{"compound": "Co1 P2 Sr1 V1", "space_group": "No. 119", "system": "Mn dopant on a Co site (Mn_Co), 1 in every 5 substituted", "method": "PBEsol+DMFT", "largest persistent d-electron local moment in the paramagnet [Bohr magnetons]": 2.669, "maximum equal-time d-shell moment [Bohr magnetons]": 3.035}
{"compound": "Mo6 Nb2 W1", "space_group": "No. 12", "method": "PBEsol+DMFT", "largest persistent d-electron local moment in the paramagnet [Bohr magnetons]": 0.068, "maximum equal-time d-shell moment [Bohr magnetons]": 1.754, "quasiparticle mass enhancement": 1.083}
{"compound": "Co1 Mn1 Ni2", "space_group": "No. 123", "system": "Fe dopant on a Co site (Fe_Co), x_Fe = 25%", "method": "PBEsol+DMFT", "largest persistent d-electron local moment in the paramagnet [Bohr magnetons]": 2.972, "maximum equal-time d-shell moment [Bohr magnetons]": 3.287}
{"compound": "B1 chromium nitride", "system": "Al dopant on a Cr site (Al_Cr), 1 in every 16 substituted", "method": "PBEsol+DMFT", "remark": "not the ground state", "largest persistent d-electron local moment in the paramagnet [Bohr magnetons]": 2.645, "maximum equal-time d-shell moment [Bohr magnetons]": 2.901}
{"compound": "H4 Na2 Ni1 O10 Se2", "space_group": "No. 2", "system": "P dopant on an O site (P_O) (site 4 of 5), 1 in every 20 substituted", "method": "PBEsol+DMFT", "largest persistent d-electron local moment in the paramagnet [Bohr magnetons]": 1.893, "maximum equal-time d-shell moment [Bohr magnetons]": 1.922}
{"compound": "CoB2O4", "space_group": "C2/c", "method": "PBEsol+DMFT", "remark": "not the ground state", "largest persistent d-electron local moment in the paramagnet [Bohr magnetons]": 2.887, "maximum equal-time d-shell moment [Bohr magnetons]": 2.907}
{"compound": "MnGa2O4 (manganese gallate)", "space_group": "No. 12", "system": "(110) slab, 5.7 Å thick", "method": "PBEsol+DMFT", "remark": "not the ground state", "largest persistent d-electron local moment in the paramagnet [Bohr magnetons]": 4.832, "maximum equal-time d-shell moment [Bohr magnetons]": 4.849}
{"compound": "Cu1 In1 Ni2", "space_group": "No. 119", "system": "neutral In vacancy (V_In), 32 atoms per supercell", "method": "PBEsol+DMFT", "largest persistent d-electron local moment in the paramagnet [Bohr magnetons]": 0.208, "maximum equal-time d-shell moment [Bohr magnetons]": 0.990}
{"compound": "Fe2 Mn1 Ni3", "space_group": "No. 123", "method": "PBEsol+DMFT", "largest persistent d-electron local moment in the paramagnet [Bohr magnetons]": 2.369, "maximum equal-time d-shell moment [Bohr magnetons]": 2.898}
{"compound": "Cr2 Mg2 O7", "system": "slab model of the (110) surface, approximately 15 Å thick, indexed in the unit cell of the ordered structure", "method": "PBEsol+DMFT", "largest persistent d-electron local moment in the paramagnet [Bohr magnetons]": 1.799, "maximum equal-time d-shell moment [Bohr magnetons]": 2.256}
{"compound": "Fe4Pt4Ni", "space_group": "I4/mmm", "system": "(100) surface, 8.1 Å film", "method": "PBEsol+DMFT", "largest persistent d-electron local moment in the paramagnet [Bohr magnetons]": 2.740, "maximum equal-time d-shell moment [Bohr magnetons]": 2.923}
{"compound": "(001)-oriented Hf1 N5 Ti2 Zr2 surface", "space_group": "No. 71", "system": "15.6 Å thick", "method": "PBEsol+DMFT", "largest persistent d-electron local moment in the paramagnet [Bohr magnetons]": 0.161, "maximum equal-time d-shell moment [Bohr magnetons]": 1.436, "quasiparticle mass enhancement": 1.100}
{"compound": "Fe1 In7 Pt4", "space_group": "No. 38", "system": "intermediate defect pair", "method": "PBEsol+DMFT", "largest persistent d-electron local moment in the paramagnet [Bohr magnetons]": 2.881, "maximum equal-time d-shell moment [Bohr magnetons]": 2.996}
{"compound": "W2V2S7Se", "space_group": "P3m1", "method": "PBEsol+DMFT", "largest persistent d-electron local moment in the paramagnet [Bohr magnetons]": 0.563, "maximum equal-time d-shell moment [Bohr magnetons]": 1.862}
{"compound": "Ag1 Al3 Cu1 Pt1", "space_group": "No. 25", "system": "Mn dopant on a Cu site (Mn_Cu), 1 in every 4 substituted", "method": "PBEsol+DMFT", "largest persistent d-electron local moment in the paramagnet [Bohr magnetons]": 3.280, "maximum equal-time d-shell moment [Bohr magnetons]": 3.454}
{"compound": "Fe1 Mn3 Ti4", "space_group": "No. 123", "method": "PBEsol+DMFT", "largest persistent d-electron local moment in the paramagnet [Bohr magnetons]": 0.824, "maximum equal-time d-shell moment [Bohr magnetons]": 2.151}
{"compound": "Heusler MnCo2Ge", "method": "PBEsol+DMFT", "largest persistent d-electron local moment in the paramagnet [Bohr magnetons]": 3.369, "maximum equal-time d-shell moment [Bohr magnetons]": 3.555}
{"compound": "Co1 Si2 W1 Zr1", "space_group": "No. 119", "method": "PBEsol+DMFT", "largest persistent d-electron local moment in the paramagnet [Bohr magnetons]": 0.561, "maximum equal-time d-shell moment [Bohr magnetons]": 1.501, "quasiparticle mass enhancement": 1.479}
{"compound": "Ni2 Pd2 Pt3", "space_group": "No. 42", "method": "PBEsol+DMFT", "largest persistent d-electron local moment in the paramagnet [Bohr magnetons]": 0.529, "maximum equal-time d-shell moment [Bohr magnetons]": 1.063, "quasiparticle mass enhancement": 1.595}
{"compound": "Co1 Ge1 O6 Tl2", "space_group": "No. 146", "system": "Si dopant on a Tl site (Si_Tl) (site 2 of 2), 1 in every 8 substituted", "method": "PBEsol+DMFT", "largest persistent d-electron local moment in the paramagnet [Bohr magnetons]": 2.872, "maximum equal-time d-shell moment [Bohr magnetons]": 2.899}
{"compound": "Y2Ir4CoSi3", "space_group": "P-4m2", "system": "Ag substituting for Ir (site 1 of 3), 1 in 16", "method": "PBEsol+DMFT", "largest persistent d-electron local moment in the paramagnet [Bohr magnetons]": 0.767, "maximum equal-time d-shell moment [Bohr magnetons]": 1.624}
{"compound": "(100)-oriented Fe2 Ir1 surface", "space_group": "No. 12", "system": "12.5 Å thick", "method": "PBEsol+DMFT", "largest persistent d-electron local moment in the paramagnet [Bohr magnetons]": 2.761, "maximum equal-time d-shell moment [Bohr magnetons]": 2.923}
{"compound": "Cl4 N1 V1", "space_group": "No. 2", "method": "PBEsol+DMFT", "largest persistent d-electron local moment in the paramagnet [Bohr magnetons]": 0.018, "maximum equal-time d-shell moment [Bohr magnetons]": 1.609}
{"compound": "Fe1 O3 Rb3", "space_group": "No. 12", "method": "PBEsol+DMFT", "largest persistent d-electron local moment in the paramagnet [Bohr magnetons]": 4.644, "maximum equal-time d-shell moment [Bohr magnetons]": 4.677}